DFT results

1. Ga5Al2Sb7 (P1), silicon-on-gallium substitution (site 1 of 3), 1 in every 10 substituted: DFT-PBEsol (remark: doubtful) energy of substitution 1.19 eV
2. LaYSc2O6 (Pmn21): DFT-PBEsol computed largest eigenvalue gap in the neighborhood of the Fermi level 4.180 eV, computed energy gap between occupied and unoccupied states 4.180 eV
3. (010) KAuCdS2 surface (P2/c), 16.0 Å slab: vdW-DF-C09 valence band maximum below the vacuum level 4.86 eV
4. YFeSi (P4/nmm): DFT-r2SCAN V/N 17.6 Å^3/atom
5. (10-10) WCoGe surface (P-62m), 20.7 Å slab: HSE12s (remark: doubtful: the cells may be in different spin or electronic states, so their differences needn't come from the stated change) total magnetic moment per atom 0.58 μB/atom
6. SnGe3S2Te2 (Pm), N substituting for S (5-fold site), 1 in 8: r2SCAN+SOC (remark: doubtful: it includes the strain energy of another functional's geometry) energy of substitution 1.70 eV
7. In2PAs (Cm), (010) surface, 8.5 Å film: DFT-r2SCAN valence band maximum below the vacuum level 5.30 eV
8. BeZnS2, slab cut parallel to the (010) plane, ~7 Å slab cut parallel to the {110} planes of the cubic parent structure: DFT-HSE06 computed minimum direct energy gap 4.498 eV
9. Sc2V3O8 (C2/m), chlorine-on-oxygen substitution (next to 1 Sc and 2 V), 1 in every 16 substituted: DFT-r2SCAN a-axis lattice constant 10.93 Å, b-axis lattice constant 5.905 Å, lattice constant c 4.934 Å, avg. dopant–NN distance (3 neighbors) 2.378 Å, relative change in volume per atom 4.037 %
10. Ti4Nb3 (P21/m), neutral niobium vacancy defect (site 2 of 3), 28-atom simulation cell, Nb-rich chemical potentials: MACE-MPA-0 (machine-learned potential) energy of formation 1.74 eV
11. Ba3BiAsS8 (P3m1): DFT-PBEsol V/N 27.2 Å^3/atom
12. Cd2Zn2Se3Te (C2): BEEF-vdW computed largest eigenvalue gap in the neighborhood of the Fermi level 0.652 eV, computed energy gap between occupied and unoccupied states 0.652 eV
13. LaYScAlO6 (R3): SevenNet-l3i5+D3(BJ) (machine-learned potential) θD from the mean sound velocity 506.6 K
14. Rh2CuAl (P4/mmm), neutral Cu-on-Al antisite, 32-atom cell, from the pure elements: DFT-HSE06 (remark: doubtful: it includes the strain energy of another functional's geometry) energy of formation 3.19 eV
15. SrIr2Ge2 (I4/mmm), platinum-on-iridium substitution, 1 in every 10 substituted: DFT-r2SCAN energy of substitution -0.12 eV
16. Zr2TiNi (P4mm): DFT (LDA) (remark: doubtful: it includes the strain energy of another functional's geometry) ΔHf -0.19 eV atom⁻¹
17. YScAs (P4/nmm): PET-MAD-S 1.6 (machine-learned potential) minimum optical phonon frequency ω_min at the Γ point (imaginary modes negative) 115.9 1/cm
18. AgSbO3 (C2/m): DFT (LDA) computed energy gap between occupied and unoccupied states 0.111 eV
19. HfPtSe2Te2 (Cm), sheet, 1 layer: BEEF-vdW (remark: doubtful) E_vac − E_CBM 4.93 eV
20. Ge6SiC (R3m), (11-20) surface, 5.7 Å film: DFT-HSE06 work function φ 4.82 eV
21. Y4GaTeSe2 (P2/m), neutral yttrium vacancy defect (next to 1 Ga, 3 Se and 2 Te), supercell size: 32 atoms, reference: pure elements: DFT-r2SCAN energy of formation 1.88 eV
22. (100) ordered Cd0.8Hg0.2O surface (C2/m), 9.6 Å slab: MACE-MPA-0 (machine-learned potential) surface energy 1.17 J/m^2
23. CoTl2GeO6 (R3), tin-on-thallium substitution (site 2 of 2), 1 in every 8 substituted: DFT-PBEsol density of electronic states g(E) within roughly 0.4 eV on either side of the Fermi level 0.336 states/eV per atom, spin polarisation near the Fermi level -85.89 %, net spin magnetisation per cell 11.78 Bohr magnetons, maximum site-projected spin moment 2.488 Bohr magnetons
24. Pb5STe4 (Immm): DFT-HSE06 ΔHf -0.46 eV atom⁻¹
25. Nb2IrPd, slab cut parallel to the (110) plane, approximately 8 Å thick, with Ta on the outermost Nb sites: DFT (LDA) density of electronic states g(E) within roughly 0.2 eV on either side of the Fermi level 0.858 states/eV per atom
26. Ag3AsS4 (Pmn21): DFT-r2SCAN ΔHf -0.16 eV atom⁻¹
27. (110) ThNiSi surface (I41md), 10.0 Å slab: DFT-PBEsol surface energy 1.71 J/m^2
28. (100) In2GaAl2As5 surface (C2), 13.9 Å slab: DFT-r2SCAN ⟨dNN⟩ 2.507 Å, z_max − z_min of the slab's atomic positions 12.95 Å, minimum interatomic distance 2.401 Å
29. K2PbSnGeSe4 (Cm): QSGW computed band gap 1.70 eV
30. (100) ordered GaP0.6As0.4 surface (C2), 13.1 Å slab: DFT-PBEsol computed minimum direct energy gap 1.034 eV [lab value: GaP0.6As0.4 (alloy, F-43m): smallest direct gap = 2.16 eV (polycrystal, 1e+17 carriers per cm³, 300 K, electroreflectance)]
31. (010) MoPAs surface (Cmc21), 17.2 Å slab: DFT (LDA) work function φ 4.97 eV
32. (100) ordered Hg0.4Zn0.6Se surface (Imm2), 6.2 Å slab: DFT-HSE06 surface energy 0.29 J/m^2